DFT results

Within SevenNet-l3i5 (machine-learned potential), Mg2Y6Ga3Si (I4mm) is found to have an atomic volume of 24.2 A^3/atom. AgNiGaAl (P4mm, #99) was studied in LDA, where its atomic volume equals 13.5 A^3/atom. CuAgO (Cmcm) was studied in r2SCAN, where its atomic volume equals 13.7 A^3/atom. CaCuZn2Sn (Fmm2, #42) was studied in rev-vdW-DF2, where its atomic volume equals 20.6 A^3/atom.